Computed values

Compound & Symmetry & Case & Theory & Remark & Result \\
\hline
In-Ga-O in the amorphous phase (In:Ga at. ratio 1:1) & - & H atom (of a hydroxyl; nearest O at 0.980 and 1.90 Å; its O has In at 2.23 Å (which has 5 O), In at 2.27 Å (6 O), In at 2.43 Å (6 O)) at an O vacancy holding two H (charge +2; as one H on metal and a hydroxyl; the missing O was bonded to 2 In and 1 Ga; nearest metals Ga at 1.9 Å, In at 2.3 Å, In at 2.3 Å, Ga at 3.6 Å and In at 3.7 Å) & LAK on r2SCAN geometries & such values missed their lab check, which had only other elements; a learned potential made the glass & quadrupole coupling C_Q of ²H 0.250 MHz; field-gradient asymmetry η 0.06 \\
monoclinic (P21/c) Hf0.5Zr0.5O2 with Se on 3.12% of the anion sites & - & zero pressure, one Hf₁₆Zr₁₆O₆₂Se₂ SQS & HSE06 & not checked against measurements & mean optical permittivity 4.69 \\
the reaction Ir(CH2CHCH2)(CO)3* + O* → Ir(CH2CCH2)(CO)3* + OH* on Ir(111) & - & - & rev-vdW-DF2 & the barrier may be far too high, as the path may not begin at the reactant's lowest pose & C-H distance in the transition state (breaking bond) 1.34 Å; H-O distance in the transition state (forming bond) 1.31 Å; magnitude of the transition state's imaginary frequency (rigid slab) 1428 cm-1; net Bader charge on the adsorbate in the transition state -0.92 e; zero-point correction to the forward barrier -0.18 eV \\
monoclinic ZrO2(010) between TiN(001) electrodes with 5.5 more O per nm² & - & O atom (bonded to 1 Ti at 1.93 Å and 2 Zr at 2.04 to 2.17 Å; 1.9 Å into the monoclinic ZrO2(010) from the electrode's outer plane) in a stack & PBEsol ΔSCF on r2SCAN geometries & atoms' shifts narrowly missed their lab check; one small model of the interface; the shift's zero is unsure by a few tenths of an eV & core-level O 1s binding-energy shift (relative to the mean line 3 to 5.5 Å from the metal in the monoclinic ZrO2(010)) -0.40 eV; initial-state part of the O 1s shift (relative to the mean line 3 to 5.5 Å from the metal in the monoclinic ZrO2(010)) -0.06 eV; final-state (screening) part of the O 1s shift (relative to the mean line 3 to 5.5 Å from the metal in the monoclinic ZrO2(010)) -0.34 eV \\
rutile TiO₂ & - & (100) film clamped to the lattice of RhO2, space group Pnn2, the ideal rutile cell's axes & PBEsol & the same calculation in PBEsol on the r2SCAN+rVV10 structure missed its lab check & optical permittivity along a 7.43; optical permittivity along b 7.20; optical permittivity along c 7.73 \\
polar orthorhombic (Pca21) HfO₂ with Fe on 18.8% of the cation sites and compensating vacancies on 4.69% of the O sites & - & cell relaxed to zero stress, single Hf₂₆Fe₆O₆₁ SQS, all units switched together through Pbcm, oxygen penetrating the cation planes & r2SCAN+rVV10 & an electronic state is unsure & volume per cation site (at the transition state) 31.92 Å³; computed band gap (at the transition state) 1.41 eV \\
wurtzite ZnO & P63mc & B on Zn's site, charge +1, no free-carrier scattering, averaged over directions & HSE06 (partly with r2SCAN force constants) + T-matrix and Boltzmann transport & the same calculation in r2SCAN missed its lab check on dopants that give free carriers; the defect's scattering is probably a little low & threshold defect concentration (lowering the lattice thermal conductivity at 300 K by 10%) 2.8e+19 cm⁻³; threshold defect concentration (lowering the lattice thermal conductivity at 300 K by 50%) 3.7e+20 cm⁻³ \\
VSi2 & P6222 & (10-11) surface, outer planes as cut: Si/Si2/Si/VSi at depths of 0.0/0.6/1.2/1.7 Å & optB88-vdW//rev-vdW-DF2 & not checked against measurements & surface energy (at mid-range chemical potentials) 2.10 J/m2 \\